DFT results

Within r2SCAN, Ag2PdRuF8 (P-1) is found to have an elastic constant (C44) of 12.1 GPa, an elastic constant (C55) of 10.3 GPa, an elastic constant (C66) of 24.4 GPa, an elastic constant (C14) of 0.6 GPa, an elastic constant (C15) of -2.4 GPa and an elastic constant (C16) of -3.0 GPa.
Pt2HfO6 (P-31m) was studied in r2SCAN, where its elastic constant (C11) equals 404 GPa, its elastic constant (C12) equals 199 GPa, its elastic constant (C13) equals 188 GPa, its elastic constant (C33) equals 228 GPa, its elastic constant (C44) equals 144 GPa and its elastic constant (C15) equals 11.2 GPa.
MgHfRuRh (F-43m) was studied in r2SCAN, where its elastic constant (C11) equals 287 GPa, its elastic constant (C12) equals 113 GPa and its elastic constant (C44) equals 75.7 GPa.
V11Ga (Immm) was studied in r2SCAN, where its elastic constant (C11) equals 181 GPa, its elastic constant (C12) equals 127 GPa, its elastic constant (C13) equals 120 GPa, its elastic constant (C22) equals 223 GPa, its elastic constant (C23) equals 99.1 GPa and its elastic constant (C33) equals 207 GPa.